| Formula | Method | Result |
|---|---|---|
| P63/mmc CuS(0001) on Pm-3n Nb3Pt(111) | r²SCAN+rVV10 | separation work 4.21 J/m2; minimum interfacial distance 2.42 Å; contact potential difference Φ(CuS) − Φ(Nb$_3$Pt) 1.62 eV |
| R-3m KPrTe2(10-11) on F-43m InAs(110) | r²SCAN+rVV10 | separation work 0.37 J/m2; minimum interfacial distance 2.88 Å; dipole potential step across the interface -0.92 eV |